Computed values

crystal; symmetry; method; result
Th2Al5Pt; Amm2; DFT (r2SCAN); "density 7.883 g/cm³; mean distance to the nearest neighbour 2.778 Å; lattice constant b 6.656 Å; lattice constant c 11.37 Å; mean distance from Pt to its 12 nearest neighbours 3.053 Å; mean distance from Al to its 12 nearest neighbours 3.078 Å"
Zr3InCN3; P4/mmm; DFT (PBEsol); "density 7.469 g/cm³; mean distance to the nearest neighbour 2.279 Å; mean distance from In to its 6 nearest neighbours 2.308 Å; mean distance from Zr to its 6 nearest neighbours 2.308 Å"
In2AlP2As; Cm; DFT (PBE); "density 4.294 g/cm³; mean distance to the nearest neighbour 2.480 Å; lattice constant a 18.11 Å; lattice constant b 4.152 Å; lattice constant c 8.314 Å; β of the conventional cell 103.3 °"
Ta3SbN4O4; Cm; DFT (r2SCAN); "density 7.998 g/cm³; mean distance to the nearest neighbour 1.946 Å; mean distance from Sb to its 6 nearest neighbours 2.033 Å"
GeSiS3O; P1; DFT (r2SCAN); "density 2.750 g/cm³; mean distance to the nearest neighbour 1.908 Å; lattice constant a 5.293 Å; lattice constant b 5.663 Å; lattice constant c 5.698 Å; mean distance from O to its 2 nearest neighbours 1.713 Å"
HfTiNbVO8; Pm; DFT (PBEsol); "density 6.211 g/cm³; mean distance to the nearest neighbour 1.969 Å; lattice constant a 4.669 Å; lattice constant b 3.042 Å; lattice constant c 9.378 Å; β of the conventional cell 90.43 °"
KAg; P4/mmm; DFT (PBE); "density 3.466 g/cm³; mean distance to the nearest neighbour 3.576 Å; mean distance from K to its 12 nearest neighbours 3.753 Å; mean distance from Ag to its 12 nearest neighbours 3.753 Å"
SnGeSb2SeTe4; Cm; DFT (r2SCAN); "density 5.839 g/cm³; mean distance to the nearest neighbour 2.819 Å; lattice constant a 13.69 Å; lattice constant b 6.120 Å; lattice constant c 9.736 Å; β of the conventional cell 134.4 °"